| compound | space group | theory | elongation of the equilibrium crystal habit | flatness of the Wulff construction | area fraction of the dominant facet family in the Wulff shape [%] | surface energy weighted by Wulff facet area fractions [J/m^2] | formation energy of a 5 nm nanoparticle [eV per atom] | equilibrium morphology sphericity | experiment |
|---|---|---|---|---|---|---|---|---|---|
| Ta2Nb3Ni17TlSb2 | P4/mmm | r2SCAN meta-GGA | 1 | 7.14 | 79 | 0.66 | -0.104 | 0.53 | - |
| TaMnSb | I4/mmm | r2SCAN meta-GGA | 1 | 2.55 | 51 | 0.92 | -0.002 | 0.80 | - |
| HfC | P63/mmc | r2SCAN meta-GGA | 1.29 | 1 | 49 | 2.29 | -0.562 | 0.93 | HfC (phase not stated): mean surface energy 1.825 J/m² (1773 K, multiphase equilibrium) |
| paramontroseite VO2 | Pnma | r2SCAN meta-GGA | 1.11 | 1.05 | 45 | 0.55 | -2.522 | 0.91 | - |
| NbTe4 | P4/mcc | r2SCAN+rVV10 | 1.57 | 1 | 36 | 0.33 | -0.288 | 0.93 | - |
| RaPd5 | Pnma | r2SCAN meta-GGA | 1.24 | 1.04 | 34 | 1.02 | -0.074 | 0.94 | - |
| Ta5Al3C | P6_3/mcm | r2SCAN meta-GGA | 1.06 | 1 | 30 | 2.53 | -0.112 | 0.97 | - |
| TiNbN2 | P4/mmm | r2SCAN meta-GGA | 1.1 | 1 | 69 | 1.35 | -1.394 | 0.81 | - |